{"compound": "wurtzite gallium(III) nitride", "system": "S atom occupying a N lattice site complexed with a Ca atom occupying a Ga lattice site, charge 0", "method": "DFT (r2SCAN)", "N Bader charge averaged over 3 atoms located 2.6 Å from the center of the defect [e]": -1.67, "Ga Bader charge averaged over 3 atoms located 2.9 Å from the center of the defect [e]": 1.55, "atoms-in-molecules (AIM) charge of one nitrogen atom 3.8 Å from the defect's center [e]": -1.63, "Ga Bader charge averaged over 3 atoms located 3.9 Å from the center of the defect [e]": 1.59, "N Bader charge averaged over 3 atoms located 4.3 Å from the center of the defect [e]": -1.61, "atoms-in-molecules (AIM) charge of one gallium atom 4.5 Å from the defect's center [e]": 1.63}